| Crystal | Symmetry | Method | Result |
|---|---|---|---|
| tetragonal Ir4Dy5Si10 | P4/mbm, No. 127 | r²SCAN | states at the Fermi level 0.35 per eV per atom |
| monoclinic Au3RhMg6 | P21/m, No. 11 | r²SCAN | plasma frequency 4.90 eV; rms Fermi velocity 7.54 ×10⁵ m/s; resistivity times mean free path 16.4 ×10⁻¹⁶ Ω m²; lowest plasma frequency 3.92 eV; highest plasma frequency 5.97 eV; resistivity times mean free path along best axis 11.7 ×10⁻¹⁶ Ω m² |